According to transition-state theory on r2SCAN+rVV10, a single Mo adatom at a close-packed step, with Al in every second site of its edge, of Mo(110) (remark: this method missed its lab check on barriers; the adatom is metastable, as it's lower once it enters or rearranges the surface; the slab's magnetism may be an artefact; the added element's arrangement is assumed) has a hop-over (roll-over) step-descent rate per path at 25 °C of 4e-21 s⁻¹, a hop-over (roll-over) step-descent rate per path at 100 °C of 1.9e-14 s⁻¹, a hop-over (roll-over) step-descent rate per path at 250 °C of 8e-07 s⁻¹ and a hop-over (roll-over) step-descent rate per path at 400 °C of 0.013 s⁻¹.
At the transition-state theory on PBEsol with r2SCAN+rVV10's prefactor level, a single Cu adatom at a close-packed step on Cu(100) with 50% Al in the edge row, at every other site (remark: the same calculation in r2SCAN+rVV10 missed its lab check on barriers; the added element's arrangement is assumed) shows a hop-over (roll-over) step-descent rate per path at 25 °C of 1.0 s⁻¹, a hop-over (roll-over) step-descent rate per path at 100 °C of 340 s⁻¹, a hop-over (roll-over) step-descent rate per path at 250 °C of 260000 s⁻¹ and a hop-over (roll-over) step-descent rate per path at 400 °C of 1e+07 s⁻¹.
According to transition-state theory on RPBE with PBEsol's prefactor, an isolated Ru adatom at a close-packed step edge of Rh(100) (remark: the same calculation in r2SCAN+rVV10 missed its lab check on barriers; functionals disagree on its spin) has a hop-over (roll-over) step-descent rate per path at 25 °C of 5.4e-10 s⁻¹, a hop-over (roll-over) step-descent rate per path at 100 °C of 1.3e-05 s⁻¹, a hop-over (roll-over) step-descent rate per path at 250 °C of 1.2 s⁻¹ and a hop-over (roll-over) step-descent rate per path at 400 °C of 720 s⁻¹.
According to transition-state theory on PBEsol with r2SCAN+rVV10's prefactor, Al/Al(111), single adatom at a B-type step (remark: the same calculation in r2SCAN+rVV10 missed its lab check on barriers) has a hop-over (roll-over) step-descent rate per path at 25 °C of 3.2e+09 s⁻¹, a hop-over (roll-over) step-descent rate per path at 100 °C of 1.2e+10 s⁻¹ and a hop-over (roll-over) step-descent rate per path at 250 °C of 5.3e+10 s⁻¹.
According to transition-state theory on RPBE with PBEsol's prefactor, a single Ir adatom at a B-type step on Ir(111) with Ru in every other edge site (remark: the same calculation in r2SCAN+rVV10 missed its lab check on barriers; the added element's arrangement is assumed) has a hop-over (roll-over) step-descent rate per path at 25 °C of 2e+06 s⁻¹, a hop-over (roll-over) step-descent rate per path at 100 °C of 3e+07 s⁻¹, a hop-over (roll-over) step-descent rate per path at 250 °C of 6.9e+08 s⁻¹ and a hop-over (roll-over) step-descent rate per path at 400 °C of 3.9e+09 s⁻¹.
At the transition-state theory on RPBE with PBEsol's prefactor level, a single Ru adatom at an A step (with a square microfacet), with Sb in every third site of its edge, of Ru(0001) (remark: the same calculation in r2SCAN+rVV10 missed its lab check on barriers; the adatom is metastable, as it's lower once it enters or rearranges the surface; functionals disagree on its spin; the added element's arrangement is assumed) shows a hop-over (roll-over) step-descent rate per path at 25 °C of 0.13 s⁻¹, a hop-over (roll-over) step-descent rate per path at 100 °C of 67 s⁻¹, a hop-over (roll-over) step-descent rate per path at 250 °C of 84000 s⁻¹ and a hop-over (roll-over) step-descent rate per path at 400 °C of 4.4e+06 s⁻¹.
According to transition-state theory on PBEsol with r2SCAN+rVV10's prefactor, an isolated silver adatom at an A step on Ag(111) (remark: the same calculation in r2SCAN+rVV10 missed its lab check on barriers) has a hop-over (roll-over) step-descent rate per path at 25 °C of 13000 s⁻¹, a hop-over (roll-over) step-descent rate per path at 100 °C of 550000 s⁻¹, a hop-over (roll-over) step-descent rate per path at 250 °C of 3.8e+07 s⁻¹ and a hop-over (roll-over) step-descent rate per path at 400 °C of 3.9e+08 s⁻¹.